DFT results

LDA run on Na1 S1 Tl1 in P4/nmm finished: mean electron mass = 0.23 electron masses
PBEsol run on S2 Zr1 in Fd-3m finished: volume = 22.7 Å³ per atom
LDA run on Ag1 In1 O4 Zn2 in I-42m finished: lowest optical phonon at the zone centre (negative if imaginary) = 30.92 cm⁻¹
HSE12s run on Ag4 Ge1 Pd4 in I4/mmm finished: volume = 16.2 Å³ per atom